Computed values

compound & case & method & remark & result \\
\hline
low-cristobalite SiO₂ (101) facet terminated by single silanols at 4.9/nm² & N atom (in a molecule with no bond to the surface; bonded to H and 2 Si; accepting an H bond from O) of intact adsorbed SiMe3(NHSiMe3), adsorbate coverage of 0.61 per nm² & r2SCAN ΔSCF on r2SCAN+rVV10 geometries & its lab check passed, but had no case like this & N 1s core ionization energy (relative to the vacuum level of the surface with no adsorbate, calibrated using one experimental peak) 403.58 eV \\
β-Si₃N₄(0001) surface with 6.0 NH₂ and 6.0 NH groups per nm² & surface N atom (bonded to 2 H and Si, and to Hf of the adsorbate; donating 2 H bonds to N; level with the adsorbate-free surface's top heavy atom) beside intact adsorbed HfBr4, adsorbate coverage of 0.67 per nm² & r2SCAN ΔSCF on r2SCAN+rVV10 geometries & its lab check passed, but had no case like this & N 1s core ionization energy (relative to the vacuum level of the surface with no adsorbate, calibrated using one experimental peak) 402.80 eV; E_B(N 1s) − E_B(substrate N 1s) 2.38 eV; initial-state contribution to the N 1s core-level shift relative to the substrate peak 2.02 eV; final-state contribution to the N 1s core-level shift relative to the substrate peak 0.36 eV \\
pristine Ru(0001) & N atom (in C8H24N4Ta; bonded to 2 C and Ta, and to Ru of the surface; N-C 1.46 to 1.47 Å, N-Ta 2.08 Å, N-surface Ru 2.25 Å) of reacted Ta(NMe2)5 (split into C8H24N4Ta (on Ru) and C2H6N (on Ru)), adsorbate coverage of 0.99 per nm² & r2SCAN ΔSCF on r2SCAN+rVV10 geometries & its lab check passed, but had no case like this; other products may be lower & N 1s BE (vs. E_F, one-point calibration to experiment) 398.93 eV \\